First-principles data

β-strontium carbodiimide (space group R-3m), start: r²SCAN / GW (G0W0 from r²SCAN) / computed bandgap: 5.51 eV
pyrochlore yttrium dititanate / DD-RSH-CAM with spin-orbit coupling / computed bandgap: 5.66 eV
scheelite-type sodium rhenate(VII) / DFT-r2SCAN / computed bandgap: 4.07 eV
Bi2InNbO7 (space group Imma) / DFT-HSE06 / computed bandgap: 3.12 eV; vs experimental value: Bi2InNbO7 (Fd-3m): band gap = 2.7 eV
WO2ClF (space group Cc) / DFT-HSE06 / computed bandgap: 3.71 eV
RhAl15Bi8As8 (space group C2) / r²SCANh / computed bandgap: 0.52 eV
In2GeSe4 (space group C2/m) / HSE06+D3 / computed bandgap: 0.52 eV
Ag2PbGeS4 (space group Ama2) / an optimally tuned hybrid with spin-orbit coupling / computed bandgap: 2.24 eV; vs experimental value: band gap = 1.68 eV (orthorhombic)